Calculated properties

GaPdCa2 in R3m by r2SCAN+rVV10 => bandwidth of hyperbolic dispersion 0.00 eV, absorptive part ε2 of the interband dielectric function averaged from 800 to 2500 nm 23
TiNbO5H in Pnma by r2SCAN+rVV10 => b-axis hole effective mass 3.3 mₑ, a-axis hole mass mh,a 7.5 mₑ, hole effective mass along the c axis 13 mₑ